| Formula | Space group | Functional | Result |
|---|---|---|---|
| Zn4Sr | Cmcm | DFT-r2SCAN | ωp 5.05 eV; rms Fermi velocity ⟨v_F²⟩^(1/2) 6.22 ×10⁵ m/s; bulk resistivity × electron mean free path 13.2 ×10⁻¹⁶ Ω m²; smallest intraband plasma frequency 4.64 eV; plasma frequency along the direction where it is highest 5.51 eV; figure of merit ρλ along the optimal transport axis 11.2 ×10⁻¹⁶ Ω m² |
| La2AsO2 | I4/mmm | DFT-r2SCAN | minimum lanthanum–oxygen bond distance d_min 2.36 Å; minimum lanthanum–arsenic bond distance d_min 3.53 Å |
| RhPd4In5 | P4/mmm | DFT-r2SCAN | ħω_p (intraband, unscreened) 6.58 eV; lowest principal unscreened plasma frequency 6.18 eV; lowest bulk plasmon energy 11.66 eV; localised surface plasmon Q factor (−ε1/ε2) for 633 nm light 0.63; total solar absorptance of an opaque surface 33 %; visible light transmission (VLT) through a 10 nm film 48 % |
| MoSc6O12 | R-3 | DFT-r2SCAN | C11 272 GPa; C12 139 GPa; C13 117 GPa; C33 323 GPa; C44 97.6 GPa; C14 -20.2 GPa |
| strontium metatantalate | C2/m | DFT-r2SCAN | electric field gradient (EFG) Vzz at strontium nuclei 5.27 ×10²¹ V/m²; (Vxx − Vyy)/Vzz at the Sr site 0.33; magnitude of e²qQ/h at the Sr site 38.9 MHz; position of the highest-frequency peak in the strontium NQR spectrum 6.42 MHz; electric field gradient (EFG) Vzz at tantalum nuclei -14.8 ×10²¹ V/m²; (Vxx − Vyy)/Vzz at the Ta site 0.39 |
| Ga6Zr2Y | P6/mmm | DFT-r2SCAN | ρ × λ (worst axis) 37.5 ×10⁻¹⁶ Ω m² |
| Ga17Zn11Cu | Cm | DFT-r2SCAN | electronic density of states at the Fermi level N(EF) 0.27 per eV per atom |
| BaO6 | C2/c | DFT-HSE06 | theoretical smallest valence-to-conduction band separation at the same k-point 0.67 eV |
| In | P4132 | DFT-r2SCAN | interband imaginary permittivity ε″ at 0.5 eV 303; interband imaginary permittivity ε″ at 0.75 eV 153; interband imaginary permittivity ε″ at 1 eV 79; interband imaginary permittivity ε″ at 1.25 eV 49; interband imaginary permittivity ε″ at 1.5 eV 32; interband imaginary permittivity ε″ at 2 eV 16 |
| C13H18N2O4 | P-1 | r²SCAN+rVV10 | C 2p orbital occupancy per atom 2.8; DOS-weighted average of E − E_VBM over occupied C 2p states -4.77 eV; H 1s orbital occupancy per atom 0.6; DOS-weighted average of E − E_VBM over occupied H 1s states -6.08 eV; O 2p orbital occupancy per atom 4.9; DOS-weighted average of E − E_VBM over occupied O 2p states -3.52 eV |
| C5H4CoNO3P | P21/c | r²SCAN+rVV10 | C 2p orbital occupancy per atom 2.6; DOS-weighted average of E − E_VBM over occupied C 2p states -5.58 eV; P 3p orbital occupancy per atom 1.2; DOS-weighted average of E − E_VBM over occupied P 3p states -6.56 eV; O 2p orbital occupancy per atom 5.1; DOS-weighted average of E − E_VBM over occupied O 2p states -4.35 eV |
| La4In5Ge2 | P2/m | DFT-r2SCAN | interband imaginary permittivity ε″ at 3 eV 11; interband imaginary permittivity ε″ at 5 eV 8.3 |